When Si₂SeS₃ [C2, No. 5] is calculated with SevenNet-l3i5+D3(BJ) (machine-learned potential), the bulk modulus K is 28 GPa.